water attack on the SiN_x model cluster Si(NH₂)₂F-NHSiH₃ in the aqueous phase with rupture of the Si–N bond, 3 further explicit waters, in pure water, an alternative to the lowest path found, associative path by DLPNO-CCSD(T)/CBS//B3LYP-D4 plus ωB97M-V/SMD solvation (remark: this method missed its lab check; the vibrations don't confirm a saddle; ωB97M-V's Si-N barriers are far below those from measured etch rates) -> Gibbs energy barrier at 25 °C (largest rise from the reactants or any minimum reached first) 74.7 kJ/mol
a-InGaZnO₄ obtained at a quenching rate of 270 K ps⁻¹, O atom (bonded to 1 In and 2 Ga; 3.91 Å from the defect) at an O vacancy holding one H (charge +1; as H on metal; the missing O was bonded to 2 In and 1 Ga; nearest metals Ga at 1.5 Å, In at 2.2 Å, In at 2.7 Å, Ga at 3.5 Å and Ga at 3.6 Å) by r²SCAN (remark: not checked against measurements; a learned potential made the glass; without the cell's charged background, about 0.2 eV higher per unit of positive charge; with the core hole its sign may differ) -> initial-state O 1s binding-energy shift (relative to its element's mean in the defect-free film) 0.73 eV, initial-state O 1s binding-energy shift (relative to the same atom without the defect) -0.19 eV
reaction SiH₂CH₂CHCH₂(a) → SiHCH₂CHCH₂(a) + H(a) on IrSi(011), Si termination, b < a < c axis convention by harmonic transition-state theory on r2SCAN+rVV10//rev-vdW-DF2 (remark: the same calculation in rev-vdW-DF2 missed its lab check on barriers) -> log10 of the forward rate constant in s⁻¹ (200 °C) 10.0, log10 of the forward rate constant in s⁻¹ (300 °C) 10.6, log10 of the forward rate constant in s⁻¹ (400 °C) 11.0, log10 of the backward rate constant in s⁻¹ (300 °C, per site at unit coverages) 7.6
O(2×2)/Ru(0001) surface with hcp-site O at 1/4 ML coverage, Cl atom (in ClHSi; bonded to Si, and to Ru of the surface) of reacted SiH2Cl2 (split into ClHSi (on O and Ru), H (on Ru) and Cl (on Ru)), coverage 0.99 per nm² by r2SCAN ΔSCF on r2SCAN+rVV10 geometries (remark: not checked against measurements; other products may be lower) -> core-level Cl 2p3/2 binding-energy shift (relative to Cl bonded to Si in gaseous SiH2Cl2, after adding the adsorbate-free surface's work function) -2.41 eV, initial-state part of the Cl 2p3/2 shift (relative to Cl bonded to Si in gaseous SiH2Cl2, after adding the adsorbate-free surface's work function) 0.62 eV, final-state (screening) part of the Cl 2p3/2 shift (relative to Cl bonded to Si in gaseous SiH2Cl2, after adding the adsorbate-free surface's work function) -3.03 eV
(0001) surface of β-Si₃N₄ terminated by NH₂ (6.0 nm⁻²) and NH (6.0 nm⁻²), etch step (*N)2TiF2 + H2O(g) → (*N)TiF2(OH) + *NH (H2O breaking the Ti-N back bond; once the site has reacted with 1 HF; Ti in place of the reacting Si atom; the site also has a dative bond to *NH2), 1.50 nm² cell by r2SCAN+rVV10 (remark: not checked against measurements; other bonds change too) -> reaction energy (from the separated reactants to the product, at the best site found) -1.22 eV
amorphous SiO₂ surface with an OH density of 4.1 nm⁻², SiHCl3 adsorbed, 1.45 nm² cell by transition-state theory on r2SCAN+rVV10 (remark: not checked against measurements; one patch of a glass that a learned potential made; the slab has a lower form) -> Arrhenius activation energy of molecular desorption (250 °C) 0.51 eV, log10 of the prefactor of molecular desorption in s⁻¹ (250 °C) 16.0, log10 of the rate constant of molecular desorption in s⁻¹ (150 °C) 9.9, log10 of the rate constant of molecular desorption in s⁻¹ (250 °C) 11.1, log10 of the rate constant of molecular desorption in s⁻¹ (350 °C) 11.8, log10 of the rate constant of molecular desorption in s⁻¹ (450 °C) 12.4
gas-phase ion-pair formation e⁻ + SiCl3(NMe2) → SiCl2(NMe2)⁺ + Cl⁻ + e⁻ by CCSD(T)//ωB97X-D3(BJ) (remark: not checked against measurements) -> thermochemical threshold energy at 0 K 7.81 eV
Ti-doped Σ5 (210)[001] symmetric tilt grain boundary in fcc Ir, substituting for Ir, 6.05 solute atoms per nm² by PBEsol + Landauer transport (remark: the same calculation in r2SCAN missed its lab check on pure metals' clean boundaries; may not be converged) -> specific resistance added to the clean boundary's 0.658 fΩ m², specific resistance 1.11 fΩ m², mean electron reflection probability 69.6 %, Landauer conductance per area 0.6289 ×10¹⁵ S/m²
non-crystalline In–Ga–Zn oxide with [In]:[Ga]:[Zn] = 10:1:1, O atom (bonded to 4 In at 2.10 to 2.29 Å), defect-free, quenched sample 2 by r²SCAN (remark: such values missed their lab check; a learned potential made the glass) -> quadrupole coupling C_Q of ¹⁷O -2.00 MHz, field-gradient asymmetry η 0.71
aqueous Ga–As hydrolysis (cluster: Ga(OH)₂(H₂O)-AsH₂, model for: GaAs, reagent: H2O, assisting species: NH₃), 3 further explicit waters, etchant at 1 mol/L, hydrolysis by PBE0-D3(BJ)/SMD//B3LYP-D4 (remark: this method missed its lab check; the change with temperature is unreliable; the metal has fewer neighbors than in many solids, so may react far more easily than its film; the metal may hold too few waters; ωB97M-V's barriers on metals are below measured ones) -> log10 of the Eyring rate per bond in s⁻¹ (80 °C, 1 mol/L of etchant) 0.4
Cu (111), bare, reaction [CH3S]* + Hf(NMe2)4 → NMe2* + [CH3S]Hf(NMe2)3 (Hf(NMe2)4 = tetrakis(dimethylamido)hafnium) at a full inhibitor layer of methanethiol (bound by MeSH → CH3S* + ½ H2; 6.1 per nm²), 1.48 nm² cell by optB88-vdW//r2SCAN+rVV10 (remark: not checked against measurements; the separated products may be too high) -> reaction energy (from the separated reactants to the separated products) 1.41 eV
gaseous FeCl2(CO)3⁺, sextet, cation of: tricarbonyldichloroiron by ωB97M-V//ωB97X-D3(BJ) (remark: a ground state's spin is unsure) -> electronic energy of the quartet relative to the sextet 0.08 eV
nucleophilic cleavage by F⁻ of the Si–N bond in the Si(OH)₃-NH₂ cluster model of Si3N4 in aqueous media, 2 further explicit waters, etchant at 1 mol/L, an alternative to the lowest path found, associative path by r2SCAN-D4/SMD//B3LYP-D4 (remark: this method missed its lab check; ωB97M-V's Si-N barriers are far below those from measured etch rates) -> Gibbs energy barrier at 25 °C (largest rise from the reactants or any minimum reached first) 35.4 kJ/mol
hexagonal GaN, H-on-N substitution (H_N), with the pure elements as reservoirs by HSE06 (remark: not checked against measurements) -> formation energy with Fermi level in mid gap 2.86 eV, most stable charge with Fermi level in mid gap 2 e, formation energy with Fermi level at valence band top (charge +2) -0.35 eV, formation energy with Fermi level at valence band top (charge 0) 4.22 eV
iPrOH adsorbed on bare Mo(110), coverage 0.89 per nm², intact by r2SCAN+rVV10 -> net Bader charge on the adsorbate -0.04 e, work function change on adsorption -1.03 eV
C at the coincidence interface between Ru(0001) and bcc Ta(110), most stable interstitial site, one solute atom per 0.76 nm², matched at 6:5 surface cells, rotated by 19.5°, Ta strained by 0.2% and -1.8% by r²SCAN (remark: not checked against measurements; an idealized interface, with no sites tried inside the Ta) -> segregation energy from an interstitial site in bulk Ru (negative if bound) -1.82 eV
gas-phase reaction AgCl(py) → AgCl + pyridine, py: pyridine by a collision-limit estimate on r2SCAN-D4//PBE0-D3(BJ) (remark: not checked against measurements) -> log10 of an upper bound on the high-pressure rate constant in s⁻¹ (200 °C) 1.7, log10 of an upper bound on the high-pressure rate constant in s⁻¹ (300 °C) 4.5, log10 of an upper bound on the high-pressure rate constant in s⁻¹ (400 °C) 6.4
amorphous In-Zn mixed oxide with a molar In-to-Zn ratio of 5:1, H atom (neighbours Zn at 1.70 Å (which has 4 O), In at 2.41 Å (4 O); nearest O at 2.34 and 2.62 Å) at an O vacancy holding two H (charge +1; as two H on metals; the missing O was bonded to 3 In; nearest metals In at 2.1 Å, In at 2.1 Å, In at 2.2 Å, Zn at 3.3 Å and Zn at 3.4 Å) by r²SCAN (remark: a learned potential made the glass; the structure isn't a minimum in HSE06; this form is never the stable one in HSE06) -> isotropic ¹H hyperfine coupling 684 MHz, principal ¹H hyperfine value (smallest in size) 683 MHz, principal ¹H hyperfine value (middle in size) 683 MHz, principal ¹H hyperfine value (largest in size) 688 MHz
La-doped monoclinic ZrO₂ (P21/c) with La on 12.5% of cation sites and charge-compensating vacancies on 3.12% of O sites, stress-free, one quasi-random Zr28La4O62 cell by r2SCAN+rVV10 (remark: not checked against measurements) -> shortest edge of the pseudocubic cell 5.210 Å, middle edge of the pseudocubic cell 5.273 Å, longest edge of the pseudocubic cell 5.355 Å
an isolated pair of neutral K and Zn atoms, lowest electronic state found, head-on collision, by centre-of-mass energy by scalar-relativistic Hartree-Fock (remark: not checked against measurements) -> distance of closest approach (at 1000 eV) 0.514 Å, distance of closest approach (at 3000 eV) 0.3427 Å
gaseous IrS⁻, triplet, anion of: iridium monosulfide by PBE0-D3(BJ)//ωB97X-D3(BJ) (remark: the singlet is spin-contaminated, so the true gap is probably about twice this) -> electronic energy of the singlet relative to the triplet 0.24 eV
Cl interstitial in amorphous Ga₂O₃, charge -1, as a chloride ion, with Cl bonded to Ga at 2.30 Å, Ga at 2.56 Å by r²SCAN (remark: a learned potential made the glass) -> highest harmonic wavenumber of the defect's atoms, with the host held 310 cm-1, Bader charge of that Cl -0.66 e
cubic InP in F-43m, In_P at the P core of the perfect 60° dislocation, Burgers vector 1/2⟨110⟩, line along ⟨110⟩, glide plane (111), core structure: glide set, with a 5/7 ring and a single period, one defect per 16.7 Å of line by HSE06 on r2SCAN geometries (remark: the same calculation in r2SCAN missed its lab check in Si; includes the potential of a charged line, which depends on the cell) -> binding energy to the dislocation (positive if they attract, Fermi level 0.81 eV above the valence band) 3.03 eV, binding energy to the dislocation (positive if they attract, Fermi level 1.2 eV above the valence band) 2.26 eV
polar Pca2₁ HfO₂ with anion-site N at 9.38% and charge-compensating O vacancies at 4.69% of the O sites, stress-free, Hf32O55N6 cell by HSE06 (remark: not checked against measurements; the polar phase is strongly distorted) -> lattice constant a 5.220 Å, lattice constant b 5.043 Å, lattice constant c 5.099 Å